compound & symmetry & system & method & remark & result \\
\hline
bare Cu(100) surface & - & surface Cu atom (bonded to 9 Cu, and to W of the adsorbate; 0.3 Å below the adsorbate-free surface's top heavy atom) beside the adsorbed product of the step WCl5 → WCl4* + Cl*, θ = 0.99 nm⁻² & r2SCAN on r2SCAN+rVV10 geometries & may be in another magnetic state; the product may have lower forms & Bader charge of Cu (ground state) -0.24 e; Bader charge of Cu (with the core hole, counting its charge) 0.22 e \\
titanium monocarbide & Fm$\bar{3}$m, #225 & single additional Cu atom, occupying a C site after displacing its C atom & DFT-r2SCAN & - & Bader charge of Cu -0.49 e; magnetic moment of Cu 0 μB; relaxation volume 16.4 Å³; shortest Cu-C distance 1.99 Å; shortest Cu-Ti distance 2.36 Å \\
clean Cu$_{2}$O(111) surface & - & surface Cu atom (bonded to O, and to C of the adsorbate; 0.7 Å below the adsorbate-free surface's top heavy atom) beside reacted SiMe3Cl (split into C3H9Si (on Cu and O) and Cl (on Cu)), θ = 0.81 nm⁻² & r2SCAN on r2SCAN+rVV10 geometries & another termination may be more stable; the surface is metastable, as it has a lower form; includes a rearrangement of the slab; other products may be lower & Bader charge of Cu (ground state) 0.47 e; Bader charge of Cu (with the core hole, counting its charge) 1.01 e \\
PtAl2 & Fm-3m & Cu on Pt's site & DFT-r2SCAN & - & Bader charge of Cu -2.95 e; magnetic moment of Cu 0 μB; relaxation volume -3.8 Å³; shortest Cu-Al distance 2.51 Å \\